r2SCAN+rVV10 run on Ag4CuSe4 (space group #1) finished: mean atoms-in-molecules (AIM) basin volume for Ag = 20.3 Å3, mean atoms-in-molecules (AIM) basin volume for Cu = 13.6 Å3, mean atoms-in-molecules (AIM) basin volume for Se = 25.6 Å3
r2SCAN run on GaMg3Pd2Y3 (space group #189) finished: σ_abs/V for a small spherical nanoparticle in water at λ = 400–700 nm = 20 μm²/μm³, σ_abs/V for a small spherical nanoparticle in water at λ = 700–1350 nm = 5.6 μm²/μm³
r2SCAN run on InZnZr2 (space group #123) finished: calculated energy gap = 0.00 eV
HSE06 run on MgNaO7P2Rb (space group #33) finished: calculated energy gap = 6.17 eV
r2SCAN run on ordered Sc2Mg0.5Zn0.5 (space group #123) finished: volume dependence of the magnetic moment, ∂ln m/∂ln V = 0.16, bulk modulus −V(∂P/∂V) = 58.2 GPa
r2SCAN run on CrCuHfS4 (space group #8) finished: enthalpy of formation = -1.20 eV per atom
r2SCAN run on C2InSeZr4 (space group #187) finished: enthalpy of formation = -1.11 eV per atom
r2SCAN run on LaIrCuSi2 (space group I-4m2) finished: Cu 3d electron count per atom (filled states) = 9.7, Cu 3d-band center vs. EF (occupied states) = -3.66 eV, Si 3p electron count per atom (filled states) = 3.0, Si 3p-band center vs. EF (occupied states) = -3.69 eV
HSE06 run on BeCsMnSe3 (space group #63) finished: calculated single-spin-channel band gap = 2.91 eV
r2SCAN run on ScAu (space group P21/m) finished: nearest-neighbour bond length d(Sc–Au) = 2.83 Å
r2SCAN run on AuGa7La2 (space group #99) finished: enthalpy of formation = -0.65 eV per atom
r2SCAN run on BeFrO4P (space group #62) finished: average volume per atom = 14.6 Å^3/atom
r2SCAN run on Cu3Ga4InLa2 (space group #115) finished: σ_abs/V for a small spherical nanoparticle in water at λ = 400–700 nm = 17 μm²/μm³, σ_abs/V for a small spherical nanoparticle in water at λ = 700–1350 nm = 6.7 μm²/μm³
r2SCAN run on LiPd6Pt (space group #225) finished: Pd local moment = 0.18 Bohr magnetons, Pt local moment = 0.12 Bohr magnetons
r2SCAN run on InPdSr4 (space group #15) finished: mean atoms-in-molecules (AIM) basin volume for Sr = 28.3 Å3, mean atoms-in-molecules (AIM) basin volume for Pd = 45.1 Å3, mean atoms-in-molecules (AIM) basin volume for In = 73.0 Å3
r2SCAN run on ordered LaIr2Ge1.5Si0.5 (space group #115) finished: nearest-neighbour bond length d(Ir–Ge) = 2.47 Å, nearest-neighbour bond length d(Ir–Si) = 2.47 Å, nearest-neighbour bond length d(La–Ge) = 3.25 Å
r2SCAN+U run on O12P3U2 (space group #9) finished: total spin magnetic moment with spin-orbit coupling = 2.82 μB per formula unit
r2SCAN+rVV10 run on PtS2 (space group P21/c) finished: density ρ = 7.37 g/cm3 [experimental value: PtS2 (P-3m1): density 7.66 g/cm³ (298 K)]
r2SCAN+rVV10 run on Cd2Mg2RbSb3 (space group #47) finished: zz component of the Rb electric-field-gradient tensor in its principal axis system = -0.56 ×10²¹ V/m², electric field gradient asymmetry η at the rubidium nucleus = 0.19, abs(CQ) for Rb = 1.81 MHz, highest zero-field quadrupole resonance frequency of the Rb nuclei = 0.911 MHz, zz component of the Mg electric-field-gradient tensor in its principal axis system = -1.05 ×10²¹ V/m², electric field gradient asymmetry η at the magnesium nucleus = 0.85
r2SCAN run on B2Fe2Sc (space group #139) finished: Sc 3d partial density of states at the Fermi level per eV per Sc atom = 0.37, Fe 3d partial density of states at the Fermi level per eV per Fe atom = 0.41, B 2p partial density of states at the Fermi level per eV per B atom = 0.23
r2SCAN+U+rVV10 run on Am2Ca4Cl4Cu3O8 (space group #139) finished: mean Bader charge on calcium atoms = 1.59 e, mean Bader charge on copper atoms = 1.04 e, mean Bader charge on americium atoms = 2.09 e, mean Bader charge on oxygen atoms = -1.30 e, mean Bader charge on chlorine atoms = -0.81 e
r2SCAN run on Rb2VPoSe2 (space group C2/m) finished: ΘCW = -287 K
r2SCAN+U run on Cl12NpTl6 (space group #2) finished: nearest-neighbour bond length d(Tl–Cl) = 2.49 Å, nearest-neighbour bond length d(Np–Cl) = 2.60 Å
r2SCAN+U run on F8Li2Mn3 (space group #2) finished: mean Bader charge on lithium atoms = 0.92 e, mean Bader charge on manganese atoms = 1.65 e, mean Bader charge on fluorine atoms = -0.85 e